DFT results

Ti(NO3)4 (P2_1/c), (11-1) facet by r²SCAN+rVV10 => specific surface energy 0.1 J/m2
FeTi2N3 (P2_1/m), (001) facet by r2SCAN meta-GGA => specific surface energy 1.2 J/m2